compound & symmetry & case & functional & computed band gap [eV] & expt. \\
\hline
LuCoPO & P4/nmm, No. 129 & +1.5% biaxial strain in the (001) plane & DFT (PBEsol) & 0.00 & - \\
RbAlPH & P63mc & +3% biaxial strain in the (0001) plane & r2SCAN meta-GGA & 2.41 & - \\
tungsten molybdenum nitride WMoN & P4/nmm, No. 129 & - & HISS+SOC & 0.00 & - \\
calcium rhodium silver nitride Ca$_2$RhAgN & P4/mmm, No. 123 & - & HSE06 hybrid DFT & 0.00 & - \\
tin platinum selenide SnPtSe$_4$ & Imma, No. 74 & - & r²SCAN0 & 1.87 & - \\
cadmium tin lead arsenide Cd$_2$SnPbAs$_4$ & I-42m, No. 121 & - & HSE06 hybrid DFT & 0.00 & - \\
ZnGa$_2$O$_4$ spinel & - & -1.5% uniaxial strain along [111] & LDA (VWN) & 2.57 & - \\
zinc blende CdS & F-43m, No. 216 & +1% uniaxial strain along [001] & HSE06 hybrid DFT & 1.88 & unstrained CdS (sphalerite, F-43m): band gap = 2.4 eV \\
Al3BN4 & P-43m & at 4.5 GPa & DFT (PBEsol) & 3.25 & - \\
Ge$_3$Sn & P-3m1, No. 164 & - & N12-SX & 0.00 & - \\
PbSnSeTe & Pmm2 & - & DFT (PBEsol) & 0.00 & - \\
RbMgTlF4 & I4mm & +2.4% biaxial strain in the (001) plane & PBE0+SOC & 5.96 & - \\
osmium aluminum chloride OsAlCl$_6$ & R-3m, No. 166 & on the lattice of OsTlCl6 & HSE12 & 0.69 & - \\
beryllium lead zinc telluride BePb$_2$Zn$_2$Te$_5$ & R3m, No. 160 & - & HISS & 0.59 & - \\
CdAsO$_2$Cl & P2$_1$/m, No. 11 & - & OFR2 & 2.79 & - \\
Ca$_2$AuPd intermetallic & Fm-3m, No. 225 & - & r2SCAN meta-GGA & 0.00 & - \\